Computed values

According to v2-sregTM, TaCo (space group Pmma) has a calculated band gap of 0.00 eV.
According to HSE06+D3(BJ), O (space group C2/c) has a calculated band gap of 0.52 eV.
According to HSE06, V4N (space group Pm-3m) ((110) in-plane biaxial strain of -1%) has a calculated band gap of 0.00 eV.
At the v2-sregTM level, C48H20Cl4 (space group P-1) (under an applied pressure of 4 GPa) shows a calculated band gap of 1.78 eV.
At the r²SCAN level, Sc2Se3 (space group Fddd) (+3% uniaxial strain along [001]) shows a calculated band gap of 0.92 eV. Experiment gives unstrained Sc2Se3 (Fddd) a band gap of 2.13 eV.
At the AM05 level, B2 AuTi (space group Pm-3m) (under an applied pressure of 7.5 GPa) shows a calculated band gap of 0.00 eV.
At the r²SCAN level, CsPdO6Br (space group P312) (on the lattice of CsPdO6I) shows a calculated band gap of 1.50 eV.
At the PBEsol level, Zn4HgCd3Se8 (space group R3m) (under an applied pressure of 3 GPa) shows a calculated band gap of 0.20 eV.
At the HSE06 level, GdYO4 (space group C2/m) (C2/m order with 64% unlike pairs) shows a calculated band gap of 5.51 eV.
According to r²SCAN, Pt3NiZr4Ge4 (space group Pm) (under uniaxial strain of +3% in the [010] direction) has a calculated band gap of 0.00 eV.
At the B3PW91 level, BaLi2SiO4 (space group I-42m) ((100) in-plane biaxial strain of -1%) shows a calculated band gap of 6.78 eV.
At the LDA level, Mn2N (space group Pbcn) (non-spin-polarized) shows a calculated band gap of 0.00 eV.
At the SOGGA level, AlRe2V3 (space group P4/mmm) (keeping the V3Ta2Al lattice) shows a calculated band gap of 0.00 eV.
At the DD-r²SCANH level, X2-Sc2SiO5 ((001) in-plane biaxial strain of -0.75%) shows a calculated band gap of 7.66 eV.
According to HSE06, FeGa3 (space group P42/mnm) (+6.75% shear strain between [100] and [001]) has a calculated band gap of 0.93 eV.
According to HSE06, BiCa2CsO5 (space group Immm) (remark: doubtful: two programs disagree under PBEsol) has a calculated band gap of 2.90 eV.
At the HSE06 level, Ti3C2As (space group P63/mmc) (-2% biaxial strain in the (10-10) plane) shows a calculated band gap of 0.00 eV.
At the PBEsol+SOC level, L10 PtFe (under an applied pressure of 2 GPa) shows a calculated band gap of 0.00 eV.
At the rev-vdW-DF2 level, BiF4 (space group P1) (remark: doubtful: it relaxed to a cell whose proportions differ from the given one's by over 8%) shows a calculated band gap of 0.84 eV.
At the HSE06 level, AgLiB2S4 (space group I-4) (under +3.38% shear between [110] and [001]) shows a calculated band gap of 3.05 eV.
According to HSE12, ZrHf2Se4Te2 (space group C2/m) has a calculated band gap of 0.62 eV.
At the PBEsol level, hexagonal ZrO (under an applied pressure of 20 GPa) shows a calculated band gap of 0.00 eV.
According to r²SCAN-L, Pd4RhSc5 (space group P4/mmm) (+2% biaxial strain parallel to (100), zero out-of-plane strain) has a calculated band gap of 0.00 eV.
According to PBEsol, CuRhLu2Ge4 (space group Amm2) (under uniaxial strain of -1% in the [010] direction) has a calculated band gap of 0.00 eV.